First-principles data

| Compound | System | Method | Remark | E$_{sol}$ vs. bulk Zn [eV] | Solution energy (atomic Zn reference) [eV] |
|---|---|---|---|---|---|
| an extra Zn atom in amorphous La2Si2O7 | charge +1, Fermi level at mid-gap, mean over cells' lowest sites | r²SCAN | not checked against measurements; a learned potential made the glass; charge or spin leaves the guest in some cells | 0.84 | -0.63 |